Calculations on the transition state of the gas-phase silylation NbBr5 + SiHCl3 → Nb(SiCl3)Br4 + HBr (singlet path) with ωB97X-D3(BJ) yield a length of the breaking Nb–Br bond of 2.98 Å, a Mayer bond order of the breaking Nb–Br bond of 0.50, a length of the breaking H–Si bond of 1.87 Å, a Mayer bond order of the breaking H–Si bond of 0.18, an incipient Nb–Si bond distance of 2.72 Å and a Mayer bond order of the incipient Nb···Si bond of 0.72.
Calculations on a single Cu adatom at a B step (with a triangular microfacet) of Re(0001) with transition-state theory on PBEsol with r²SCAN+rVV10's prefactor (remark: the same calculation in r2SCAN+rVV10 missed its lab check on barriers) yield a terrace hopping rate per path at 25 °C of 2.7e+09 s⁻¹, a terrace hopping rate per path at 100 °C of 1.1e+10 s⁻¹ and a terrace hopping rate per path at 250 °C of 4.9e+10 s⁻¹.
With DD-PBE0 on HSE06 geometries, we obtain for Mg on Ga's site next to Mg on Ga's site in zinc-blende GaP [F-43m] (charge -1, spin 1/2, about C2v symmetry, nucleus: Ga with 4 P at 2.33 to 2.37 Å, 4.47 Å from the atom with the most spin, mean of 4 alike) (remark: probably depends on the cell's size; the isotropic part lacks core polarization) an isotropic hf interaction constant a of ⁶⁹Ga of -16.3 MHz and a dipolar hyperfine coupling T(⁶⁹Ga) (A∥ = A_iso + 2T) of -0.55 MHz.
Calculations on the reaction Hf(NH)F4* → HfF4* + NH* on Hf/N-terminated HfN(100) with rev-vdW-DF2 (remark: this method puts whole depositions too far uphill) yield an energy of reaction with all species adsorbed separately of 2.00 eV.
Calculations on the TaC(100)-supported Re_2 cluster (bare support) (without surface reaction) with RPBE (remark: the same calculation in r2SCAN+rVV10 missed its lab check) yield an E_upright/heaped − E_flat of 2.91 eV.
With ωB97X-D3(BJ), we obtain for the gas-phase ligand-exchange TS for TiBr4 + In(CH3)3 → Ti(CH3)Br3 + In(CH3)2Br (on the singlet potential energy surface) an abs(ν_imag) of 79 cm⁻¹ and a q_Hirshfeld (first reactant fragment) of 0.11 e.
With DFT (r2SCAN), we obtain for an O atom (bonded to 1 Ga and 3 Zn; 3.10 Å from the defect) at an O vacancy holding two H (charge +2; as one H on metal and a hydroxyl; the missing O was bonded to 2 Ga and 1 Zn; nearest metals Ga at 1.8 Å, Ga at 1.9 Å, Zn at 3.2 Å, Ga at 3.4 Å and Ga at 3.5 Å) in amorphous GaZnO_x (Ga/Zn = 2/1) (remark: not checked against measurements; a learned potential made the glass; without the cell's charged background, about 0.2 eV higher per unit of positive charge; with the core hole its sign may differ) an O 1s XPS binding energy shift (initial-state approximation) referenced to the mean of all O sites in the defect-free film of 0.45 eV and an initial-state O 1s core-level shift (CLS) from the same atom's binding energy in the pristine structure of 0.04 eV.
Calculations on an ordered monolayer of the thiol C11H24OS (R-SH → RS* + H*, R = 11-hydroxyundecyl, H* on a surface anion) on clean rutile SnO2(110) (grafting density 3.11 molecules/nm², 2 per simulation cell) with r²SCAN+rVV10 on rev-vdW-DF2 geometries (remark: not checked against measurements; sensitive to the slab's thickness) yield a reaction energy per molecule relative to the uncoated surface and gas-phase molecules (negative = favorable) of -3.05 eV.